DFT results

crystal	symmetry	case	theory	mean distance from Cd to its 14 nearest neighbours [Å]
orthorhombic Hf4Cr2ZnCd	Pmmm	SL with (m, n) = (2, 2)	r2SCAN	3.138